Simulation summary

Cu2InO4Sc (#164), Sn atom occupying a Sc lattice site (SnSc), 1 out of 4 | DFT (LDA) | substitution energy E_sub 6.3 eV